First-principles data

Calculations on wurtzite boron nitride (+0.75% biaxial strain in the (0001) plane) with PBE+D3(BJ) yield a lowest optical phonon at the zone centre (negative if imaginary) of 472.1 cm⁻¹ and a mean electronic relative permittivity of 4.617. Experiment gives unstrained BN (phase not stated) an electronic permittivity of 4.5 (optical dielectric constant).